HSE06 predicts that Sn3MgO4 (space group Amm2) (+3% shear strain between [010] and [100]) has a calculated band gap of 1.5 eV.
GGA-PBEsol gives MgSiO3 (space group Ibam) (+3.38% shear strain between [001] and [010]) a calculated band gap of 4.3 eV. When unstrained MgSiO3 (enstatite, Pbca) is measured, the band gap is 8.8 eV (300 K, normal-incidence specular reflectance).
LDA predicts that Cs₂V₂Br₅Cl (space group Amm2) (remark: not the ground state) has a calculated band gap of 0.2 eV.
GW (G₀W₀@PBEsol) gives nitrous oxide (space group Pnma) (under 4 GPa) a calculated band gap of 9.8 eV.
DD-RSH-CAM predicts that Zn8Se3Te5 (space group P3m1) has a calculated band gap of 1.9 eV.
HSE06 gives BaSi2 (space group P6/mmm) (-1% biaxial strain in the (11-20) plane) a calculated band gap of 0.0 eV. In experiments on unstrained BaSi2 (Pnma), the band gap is 1.3 eV.
HISS predicts that Ga₆AsSb₅ (space group P3m1) has a calculated band gap of 0.3 eV.
DSH predicts that KNa₃H₂O₂Cl₂ (space group Pm) has a calculated band gap of 8.3 eV.